- Ta monomer on Cu(111): r2SCAN+rVV10 adatom–Cu bond length (shortest) at the lowest-barrier diffusion transition state 2.42 Å, adatom height at the transition state of the easiest hop, relative to the clean surface's outermost atom 1.84 Å, Bader partial charge at the lowest-barrier hop's transition state 0.64 e, Hirshfeld spin moment (absolute value) of the diffusing adatom at the top of the lowest hopping barrier 2.04 μ_B